First-principles data

rev-vdW-DF2//r²SCAN+rVV10 predicts that HfCl4 adsorbed on a full inhibitor layer of methanesulfonic acid (bound by MeSO3H + OH* → CH3SO3* + H2O; 3.4 per nm²) on amorphous SiO₂ film surface with an areal OH density of 4.1/nm² (1.45 nm² of surface per supercell) (remark: not checked against measurements; one patch of a glass that a learned potential made; the slab has a lower form) has an adsorption energy for molecular (undissociated) adsorption, negative if favorable of -0.99 eV.